First-principles data

clean Ru(0001), surface Ru atom (bonded to 9 Ru, and to N of the adsorbate; 0.1 Å above the adsorbate-free surface's top heavy atom; one of 2 alike) beside intact adsorbed Sn(NMe2)4, θ = 0.99 nm⁻² | RPBE ΔSCF on r2SCAN+rVV10 geometries (remark: its lab check passed, but had no case like this; partly dissociated, with a bond stretched by over 18%; at best metastable, as a reacted form is lower) | Fermi-referenced Ru 3d5/2 XPS binding energy calibrated to a single measured peak: 279.86 eV | ΔBE(Ru 3d5/2) vs. the substrate peak: -0.13 eV